Ge9Si [I-4m2]
functional: PET-OMat-S (machine-learned potential)
cell volume per atom: 24 A^3/atom

Cu1 Si1 Zn1 [#189], lattice fixed to that of ScCuSi
functional: PBEsol
density of electronic states g(E) within roughly 0.2 eV on either side of the Fermi level: 0.414 states/eV per atom